Calculated properties

| Compound | Space group | Functional | Volume [Å³/atom] |
|---|---|---|---|
| monoclinic cesium indium sulfide (CsInS2) | C2/c | r2SCAN+rVV10 | 31.5 |
| trigonal rubidium thallium protactinium oxide (Rb3Tl2PaO6) | P-3m1 | DFT (r2SCAN) | 21.3 |
| monoclinic bismuth gallium aluminum sulfide (BiGaAl2S6) | C2/c | r2SCAN+rVV10 | 24.4 |
| BaFeO2Br | C2/m | r2SCAN+U | 21.5 |
| hexagonal hafnium manganese silicide (HfMnSi) | P-62m | DFT (r2SCAN) | 15.7 |
| monoclinic cesium copper indium chloride (CsCuInCl6) | C2 | r2SCAN+U+rVV10 | 30.7 |
| monoclinic rubidium lanthanum uranium sulfide (Rb2La2US6) | C2/m | r2SCAN+rVV10 | 32.1 |
| monoclinic radium niobium oxide (RaNb2O6) | P21/c | DFT (r2SCAN) | 14.4 |
| trigonal Ca-Sc-Ga-Al compound CaScGa2Al2 | P-3m1 | DFT (r2SCAN) | 20.1 |
| CoIrAl2 | P4/mmm | DFT (r2SCAN) | 12.7 |
| AcPd3Au2 | P6/mmm | DFT (r2SCAN) | 20.1 |
| rhombohedral La-Au-Bi compound LaAu8Bi3 | R3m | DFT (r2SCAN) | 21.9 |